DFT results

crystal  symmetry  method  remark  −ΔE<sub>rxn</sub> with H2O(s) [eV per molecule]
hexagonal O<sub>3</sub>Y<sub>2</sub>  P-3m1  r2SCAN  the crystal is unstable  0.71